Calculated properties

Crystal	Space group	Case	Method	Remark	Result
RuAl2	Fddd	-2% biaxial strain in the (001) plane	DFT-PBEsol	-	energy relative to the unstrained cell 13.72 meV/atom; mean in-plane stress, positive in tension -8.372 GPa
Au1 La1 Se2	Pnnm	(010) in-plane biaxial strain of -4.5%	optB88-vdW	-	energy relative to the unstrained cell 12.24 meV/atom; mean in-plane stress, positive in tension -1.574 GPa
Sb1 Sc1 Se3	P2₁/m	-2% uniaxial deformation along [100]	PET-OMAD-S+D3(BJ) (machine-learned potential)	-	energy relative to the unstrained cell 1.226 meV/atom; uniaxial stress, positive in tension -0.940 GPa
CaCuTeF	P4/nmm	-0.75% biaxial strain in the (001) plane	DFT-PBEsol	-	energy relative to the unstrained cell 0.703 meV/atom; mean in-plane stress, positive in tension -0.742 GPa
Mg3 S2 Se1 Te3 Zn3	Cm	+2% uniaxial deformation along [010]	DFT-PBEsol	-	energy relative to the unstrained cell 1.747 meV/atom; uniaxial stress, positive in tension 1.066 GPa
ordered Hf₀.₇₅Zr₀.₂₅O₂	P4̄m2	(100)-plane biaxial strain: -2.25%, cell clamped out of plane	PET-MAD-S 1.6+D3(BJ) (machine-learned potential)	-	energy relative to the unstrained cell 15.57 meV/atom; mean in-plane stress, positive in tension -10.71 GPa
ordered In₀.₂₅Al₀.₇₅P₀.₇₅Sb₀.₂₅	Pmm2	(001) in-plane biaxial strain of -3%	DFT-PBEsol	-	energy relative to the unstrained cell 14.94 meV/atom; mean in-plane stress, positive in tension -3.413 GPa
Al1 O3 Y1	P3m1	(0001) in-plane biaxial strain of -3%	MACE-MPA-0 (machine-learned potential)	-	energy relative to the unstrained cell 26.71 meV/atom; mean in-plane stress, positive in tension -11.36 GPa
ordered Cd₀.₂₅Zn₀.₇₅S₀.₇₅Te₀.₂₅	P3m1	-0.75% uniaxial deformation along [11̄00]	DFT-r2SCAN	-	energy relative to the unstrained cell 0.288 meV/atom; uniaxial stress, positive in tension -0.532 GPa
ordered LiNbSe₁.₅S₀.₅	P3m1	+1.5% uniaxial deformation along [112̄0]	DFT-PBEsol	-	energy relative to the unstrained cell 1.754 meV/atom; uniaxial stress, positive in tension 2.169 GPa
C3 Ge2 Si5	I4̄m2	(001) in-plane biaxial strain of -0.8%	DFT-HSE06	doubtful	energy relative to the unstrained cell 1.001 meV/atom
Al4 Ge1 O8	C2/m	-2% uniaxial deformation along [100]	rigid-ion Morse (force field)	-	energy relative to the unstrained cell 1.653 meV/atom; uniaxial stress, positive in tension -2.773 GPa
Ge1 Sc2 Te1	P6₃/mmc	+1.2% uniaxial deformation along [112̄0]	MACE-MPA-0 (machine-learned potential)	-	energy relative to the unstrained cell 0.945 meV/atom; uniaxial stress, positive in tension 1.079 GPa
Al2TeSe4	I4/m	+1% biaxial strain in the (001) plane	DFT-PBEsol	-	energy relative to the unstrained cell 0.524 meV/atom; mean in-plane stress, positive in tension 0.395 GPa
Ba3 Hf2 O7	I4/mmm	(100) in-plane biaxial strain of -0.75%	DFT-r2SCAN	-	energy relative to the unstrained cell 1.641 meV/atom; mean in-plane stress, positive in tension -2.264 GPa
Br2 Nb1 Te2	P1̄	(001) in-plane biaxial strain of +1.5%	r²SCAN+D3(BJ)	-	energy relative to the unstrained cell 3.859 meV/atom; mean in-plane stress, positive in tension 1.367 GPa